DFT results

| Formula | System | Theory | Remark | Result |
|---|---|---|---|---|
| polar orthorhombic (Pca21) Hf0.5Zr0.5O2 with Be on 3.12% of the cation sites and compensating vacancies on 1.56% of the O sites | 0 GPa, one Zr16Hf15BeO63 quasirandom supercell, spatially uniform +P to −P switching, cross-plane oxygen motion through Pbcm | HSE06 on r²SCAN+rVV10 geometries | - | calculated bandgap (at the transition state) 5.1 eV |
| wurtzite AlN with Y on 8.33% of the cation sites | (0001) film at +1% biaxial strain, one quasi-random Al44Y4N48 cell | HSE06 on r²SCAN+rVV10 geometries | this method missed its lab check | calculated bandgap (counting any defect levels) 4.9 eV |